Simulation summary

Calculations on C8H7EuO9S (space group P-1) with r²SCAN+rVV10 yield a net magnetization of 0.25 T.

Calculations on CeIr<sub>2</sub>Ge<sub>2</sub> (space group No. 129) with r2SCAN meta-GGA yield a net magnetization of 0.10 T and a spin polarization ratio at the Fermi level of 35 %.